First-principles data

Crystal, Symmetry, Theory, Result
Zn(HSO4)2, "P2_1/c, #14", r2SCAN shifted to the HSE06 gap, "photon energy at which the direct absorption coefficient reaches 1 μm⁻¹ 8.08 eV; computed offset of the absorption onset above the band gap 0.95 eV; photon energy at which the direct absorption coefficient reaches 10 μm⁻¹ 8.61 eV; direct absorption coefficient at 589 nm 0.00 per μm; ideal solar cell efficiency η (thickness L = 0.5 μm, direct absorption) 0.0 %"
C10H12F6NO2P, "P-1, #2", r2SCAN+rVV10, volume 9.1 Å³/atom
CoB2S4O16, "P2_1/c, #14", r2SCAN+U, largest magnetic moment from the spin density integrated over an atomic sphere 2.65 μ_B; average spin splitting in the highest 1 eV of occupied states 0.007 eV; average spin splitting within 1 eV above the conduction band minimum 0.00 eV
Fe5Co3, "P4/mmm, #123", DFT-r2SCAN, Fermi-level DOS projected onto Fe 3d orbitals (per eV per Fe atom) 0.34; Fermi-level DOS projected onto Co 3d orbitals (per eV per Co atom) 0.14
Ba2ScPuO6, "Fm-3m, #225", DFT-r2SCAN, magnetization M 0.30 μ_B/atom
Mn3SnO6, "Pc, #7", r2SCAN+U, me* 1.60 m0
Dy5Pd2In4, "Pbam, #55", DFT-r2SCAN, Vzz(Pd) 12.9 ×10²¹ V/m²; ηQ(Pd) 0.42; size of the Pd NMR quadrupolar coupling CQ 206 MHz; highest pure quadrupole resonance frequency of palladium 59.8 MHz
SrPd4Bi, F-43m, DFT-r2SCAN, volume-specific absorption cross-section σ_abs/V of a small sphere in H₂O (400–700 nm) 19 μm²/μm³; volume-specific absorption cross-section σ_abs/V of a small sphere in H₂O (700–1350 nm) 5.6 μm²/μm³